Simulation summary

compound  symmetry  case  method  result
ScTiGe4  Amm2  (010) surface, 5.6 Å film  r2SCAN  mean nearest-neighbour distance 2.629 Å; distance between the top and bottom atomic planes of the slab 4.046 Å; shortest nearest-neighbor distance 2.501 Å
CuBiSF2 (110)  Cmcm, orthorhombic  d_slab = 7.3 Å  HSE06  E_vac − E_CBM 2.93 eV